Simulation summary

We ran r²SCAN on hexagonal Sc₃Co₇B₂ (space group P6₃/mmc, #194) and found that its surface energy weighted by Wulff facet area fractions is 2.29 J/m^2, its Wulff area fraction of the main facet family is 24 %, its degree of flatness of the equilibrium particle shape is 1, its Wulff shape elongation is 1.02, its ECS sphericity is 0.97 and its 5 nm particle formation energy is -0.124 eV atom⁻¹.
We ran PBEsol on cubic Fe₆ZnInN₂ (space group Fm3̄m, #225) and found that its surface energy weighted by Wulff facet area fractions is 1.859 J/m^2, its degree of flatness of the equilibrium particle shape is 1, its Wulff shape elongation is 1, its ECS sphericity is 0.94 and its 5 nm particle formation energy is 0.007 eV atom⁻¹.
When trigonal Sc₂Mg₂C (space group P3̄m1, #164) is calculated with r²SCAN, the surface energy weighted by Wulff facet area fractions is 0.97 J/m^2, the Wulff area fraction of the main facet family is 32 %, the degree of flatness of the equilibrium particle shape is 1.2, the Wulff shape elongation is 1, the ECS sphericity is 0.90 and the 5 nm particle formation energy is -0.195 eV atom⁻¹.
When Cu3GaTe4 (space group I-42m) is calculated with r2SCAN+rVV10 (remark: with most of the surface rearranged), the surface energy weighted by Wulff facet area fractions is 0.573 J/m^2, the Wulff area fraction of the main facet family is 22 %, the degree of flatness of the equilibrium particle shape is 1.03, the Wulff shape elongation is 1, the ECS sphericity is 0.98 and the 5 nm particle formation energy is -0.079 eV atom⁻¹.
When tetragonal ordered ZnSe₀.₇₅S₀.₂₅ (space group I4̄2m, #121) is calculated with r2SCAN+rVV10, the surface energy weighted by Wulff facet area fractions is 0.58 J/m^2, the Wulff area fraction of the main facet family is 67 %, the degree of flatness of the equilibrium particle shape is 1.011, the Wulff shape elongation is 1, the ECS sphericity is 0.91 and the 5 nm particle formation energy is -0.756 eV atom⁻¹.
We ran PBEsol on Ti4TaN4 (space group I4/m) and found that its surface energy weighted by Wulff facet area fractions is 1.81 J/m^2, its Wulff area fraction of the main facet family is 65 %, its degree of flatness of the equilibrium particle shape is 1.09, its Wulff shape elongation is 1, its ECS sphericity is 0.81 and its 5 nm particle formation energy is -1.525 eV atom⁻¹.
We ran r2SCAN+rVV10 on Ba2Si (space group Pnma) and found that its surface energy weighted by Wulff facet area fractions is 0.63 J/m^2, its Wulff area fraction of the main facet family is 21 %, its degree of flatness of the equilibrium particle shape is 1.03, its Wulff shape elongation is 1.09, its ECS sphericity is 0.95 and its 5 nm particle formation energy is -0.284 eV atom⁻¹.
When monoclinic Ga₂Al₄O₉ (space group C2/m, #12) is calculated with r²SCAN, the surface energy weighted by Wulff facet area fractions is 1.24 J/m^2, the Wulff area fraction of the main facet family is 43 %, the degree of flatness of the equilibrium particle shape is 1.63, the Wulff shape elongation is 1.17, the ECS sphericity is 0.848 and the 5 nm particle formation energy is -2.785 eV atom⁻¹.